{"compound": "the aqueous cleavage of the Zr-O bond of Zr(OH)3-OZr(OH)3 (a cluster model of ZrO2) by two HF", "system": "3 further explicit waters, etchant at 1 mol/L, its parts already together, a path on which the metal first binds the new group", "method": "ωB97M-V/C-PCM//B3LYP-D4", "remark": "this method missed its lab check; includes the metal's uptake of water; the metal may hold too few waters; forms with a further bridge, which can be much lower, were left out", "complexation free energy at 25 °C (reactant complex minus separated reactants) [kJ mol⁻¹]": -101.1, "G(TS1) − G(separated reactants) for Zr–F bond formation with H transfer at 25 °C [kJ mol⁻¹]": -96.6, "ΔG for forming the first intermediate, with the bond unbroken and a new non-water ligand on the metal, from the separate reactants at 25 °C [kJ mol⁻¹]": -181.0, "Gibbs free energy of TS2 (Zr–F bond formation and 2 H transfers) relative to the separated reactants at 25 °C [kJ mol⁻¹]": -138.2, "relative Gibbs energy ΔG of INT2 (bond uncleaved, incoming non-water group bound to the metal, 25 °C, separated reactants as zero) [kJ mol⁻¹]": -231.8, "ΔG(TS3, 2 H transfers) vs. separated reactants at 25 °C [kJ mol⁻¹]": -167.4}